DFT results

DFT (r2SCAN) gives the (210) face of NiScGe (Pnma) (non-spin-polarized) a surface energy σ of 1.68 J m-2.

r²SCANh predicts that Nb12Ga3BiO36 (Cm) has a calculated bandgap energy of 3.59 eV.

DFT (r2SCAN) gives SnPt6La2 (R-3m) (non-spin-polarized) a cell volume per atom of 19.9 Å^3/atom.

DFT (r2SCAN) gives Al3ZnY2 (Fmmm) a modulus of elasticity in shear of 62 GPa and a tensile modulus of 146 GPa.

DFT (r2SCAN) predicts that Nd5Si3C (P6_3/mcm) has a ρ of 5.98 g/cm^3, a decomposition energy (negative if stable) of 90 meV/atom and a DOS at the Fermi level of 0.93 per eV per atom.

DFT (r2SCAN) gives NbTi7C8 (Fm-3m) an elongation of the equilibrium crystal shape of 1, a flatness of the equilibrium crystal shape of 1, a mean specific surface energy of the Wulff polyhedron of 1.727 J m-2 and a ΔEf (5 nm particle) of -0.794 eV atom⁻¹.

r²SCAN+rVV10 gives the (100) face of SnAg3Te4 (I-42m) an ionization energy of 4.76 eV.

r²SCAN+rVV10 predicts that BiSc3Te2 (R-3m) has a modulus of elasticity in shear of 39 GPa and a tensile modulus of 99 GPa.